At the HSE12s level, Zn substituting for Mn (site 1 of 2) in RuMn3S6 (R-3) (1 in 9) (remark: not the ground state; doubtful: a reported test of magnetic order or of stability may not show what is said of it) shows a total magnetization of the cell of 28 μ_B.
At the SevenNet-l3i5 (machine-learned potential) level, monoclinic FeBi2F8(0 1 0) surface (C2/m) (11.0 Å thick film) shows a surface energy γ of 0.3 J m⁻².
According to r2SCAN+D3(BJ), V3O7 (Pmmn) has a maximum spin magnetic moment on a single atom of 0.633 μ_B.
According to WC, a neutral hydrogen interstitial (H_i) in rhombohedral LiFeO3 (R-3) (40 atoms per supercell, pure elements as reference) (remark: doubtful: it includes the strain energy of another functional's geometry) has an E_form of -1.1 eV.
At the PBEsol level, a neutral Ti vacancy (6-fold site) in Ti3Nb3Si4 (Amm2) (30-atom cell) shows a DOS within ~0.4 eV of EF of 0.559 states/eV per atom.
According to r2SCAN, the neutral germanium vacancy (VGe) (site 8 of 8) in monoclinic Sn3SiGe4 (Cm) (48 atoms per supercell, pure elements as reference) (remark: doubtful: a label or description may not fit the structure that was computed) has an E_form of 2.0 eV.
According to PBEsol, D1a MoNi4(1 0 0) surface (11.3 Å thick film) has a surface energy γ of 3.2 J m⁻².
At the PBEsol level, rhombohedral GaAl4P2As3 (R3m) shows a ΔHf of -0.5 eV atom⁻¹.
At the r2SCAN level, bismuth substituting for molybdenum (BiMo) (site 2 of 2) in orthorhombic TiMo2TaSe8 (Pmm2) (1 out of 8) (remark: doubtful: it includes the strain energy of another functional's geometry) shows an energy of substitution of 2.8 eV.
According to HSEsol, hexagonal Zr3Co2Cu3 (P-62m) has a DOS within ~0.2 eV of EF of 0.676 states/eV per atom.
According to PBEsol, Ca3Ga2Ge4 (C2/m) (remark: without LO-TO splitting) has a top zone-centre optical mode of 233 cm⁻¹.
At the PBEsol+D3 level, hexagonal In2TeSe (P-6m2) (remark: doubtful: it includes the strain energy of another functional's geometry) shows a ΔHf of -0.4 eV atom⁻¹.
At the HSE12s level, orthorhombic Pt2PdB (Cmcm) shows a DOS within ~0.2 eV of EF of 0.327 states/eV per atom.
At the r2SCAN level, monoclinic Sc3Pd7(1 0 0) surface (C2/m) (7.0 Å thick film) shows an E_vac − EF of 3.6 eV.
According to PBEsol, a neutral Bi vacancy (site 2 of 3) in Cs4TlBi3 (Pmm2) (32-atom cell) has a DOS within ~0.4 eV of EF of 0.500 states/eV per atom.
According to PBEsol, CsCuCdS2 (Cmme) has a Voigt–Reuss–Hill shear modulus of 9.50 GPa, an E_VRH of 25.00 GPa, a highest zone-center phonon frequency of the computed cell of 400.7 cm⁻¹, a ν (Hill average) of 0.316, an aggregate compressional wave velocity VP of 2.721 km s⁻¹ and a polycrystalline transverse sound velocity of 1.412 km s⁻¹.
At the r2SCAN+D3(BJ) level, tetragonal Sr2CuGe2O7 (P-421m) shows a mean atomic volume of 15 A^3/atom.
According to BEEF-vdW, chromium substituting for molybdenum (CrMo) (next to 9 Mo, 2 Ta and 3 Ti) in orthorhombic Ti3TaMo8 (Immm) (1 out of 24) has a DOS within ~0.4 eV of EF of 0.791 states/eV per atom.
According to MS-B86bl, rhombohedral RbNaLiAsCl6 (R3) (remark: doubtful: it includes the strain energy of another functional's geometry) has an alloy formation enthalpy from the R-3 parent compounds RbLi2AsCl6 and RbNa2AsCl6 of 4.436 meV atom⁻¹.
According to MACE-MPA-0 (machine-learned potential), rhombohedral BaRhPd2Ga4 (R-3m) has a mean atomic volume of 20 A^3/atom.
According to r2SCAN, orthorhombic MnPt5(1 0 0) surface (Cmmm) (7.7 Å thick film) has a magnetic moment of 0.8 μB/atom.
At the LDA level, the (001) surface of MgIr2O6 (P42/mnm) (9.3 Å film) shows an E_vac − EF of 6.0 eV.
At the r2SCAN+rVV10 level, orthorhombic LaY2IrO7 (Cmcm) shows a DOS within ~0.4 eV of EF of 0.211 states/eV per atom, a spin polarization around the Fermi energy of -66.52 % and a maximum spin magnetic moment on a single atom of 0.991 μ_B.
At the PBEsol+D3 level, orthorhombic RbLiH2Cl4 (I222) shows a ΘD (elastic) of 207.6 K.